Computed values

Calculations on SrMgLa2 (space group Pmm2, No. 25) with r²SCAN yield a mean density of states in a window of roughly ±0.2 eV centred on EF of 1.125 states/eV per atom, an avg. Fermi velocity vF of 2.769 10⁵ m/s, a directionally averaged bare plasma frequency of 3.175 eV and a direction-averaged resistivity scaling figure of merit (ρ0λ) of 18.03 10⁻¹⁶ Ω m².
With SevenNet-0 (machine-learned potential), we obtain for Zr2VC (space group P-6m2, No. 187) an arithmetic mean of the Voigt and Reuss shear moduli of 30.86 GPa, a VRH Young's modulus of 84.60 GPa, an elastic tensor component C11 of 188.8 GPa, an elastic tensor component C12 of 97.20 GPa, an elastic tensor component C13 of 68.85 GPa and an elastic tensor component C33 of 149.0 GPa.
With MACE-MPA-0 (machine-learned potential), we obtain for Ag4OSe (space group P4mm, No. 99) an elastic tensor component C44 of 3.62 GPa and a νH of 0.315.
Calculations on MgHgTe2 (space group I-42d, No. 122) (at a pressure of 2 GPa) with r²SCAN yield a volume change of -4.560 %.
With r²SCAN, we obtain for AlIn3P3Sb (space group Pm, No. 6) (+1.2% uniaxial strain parallel to [100]) a lowest zone-centre optic mode frequency (negative when imaginary) of 48.03 cm-1.
With r²SCAN, we obtain for Rb2HSeI (space group P21/m) a ρ of 3.313 g/cc, a mean nearest-neighbour distance of 2.573 Å, an a of 7.284 Å, a b of 5.330 Å, a c of 9.838 Å and a ∠(a, c) of the conventional cell of 97.39 degrees.
Calculations on LaNiSn2Ge (space group I4mm) with r²SCAN+rVV10 yield a mean density of states in a window of roughly ±0.2 eV centred on EF of 0.276 states/eV per atom.
Calculations on Ge4SF6 (space group R3, No. 146) (at a pressure of 6 GPa) with r²SCAN+D3(BJ) yield a V/N of 14.5 Å3/atom.
Calculations on Si3Sn (space group Pm-3m, No. 221) with LDA yield a V/N of 17.7 Å3/atom.
With GGA-PBEsol, we obtain for Zn6S2Te3Se (space group Cm, No. 8) (remark: without LO-TO splitting) a highest-frequency Γ mode without LO–TO splitting of 302 cm-1.
With r²SCAN+D3(BJ)-ATM+SOC, we obtain for Hg2STe (space group P3m1, No. 156) a V/N of 29.9 Å3/atom.
With MEAM (force field), we obtain for MoPt2-type VPt2 (ε_biax = -1% in the (001) plane) (remark: without LO-TO splitting) a highest-frequency Γ mode without LO–TO splitting of 256 cm-1.
With rVV10, we obtain for GeAs2Te4 (space group R-3m, No. 166) (-2.4% uniaxial strain parallel to [1-100]) an E(ε) − E(0) of 3.459 meV atom⁻¹ and a tension-positive uniaxial stress of -1.573 GPa.
Calculations on Ba2Cu2STeSe (space group Cm, No. 8) (ε_biax = +1% in the (001) plane) with r²SCAN yield a lowest zone-centre optic mode frequency (negative when imaginary) of 35.38 cm-1.
Calculations on Cd2BeS2Te (space group P3m1, No. 156) with r²SCAN yield a lowest zone-centre optic mode frequency (negative when imaginary) of 32.30 cm-1.
With r²SCAN, we obtain for MgZn4S3Se2 (space group R3m, No. 160) (+1.2% uniaxial strain parallel to [1-100]) an E(ε) − E(0) of 0.784 meV atom⁻¹ and a tension-positive uniaxial stress of 0.982 GPa.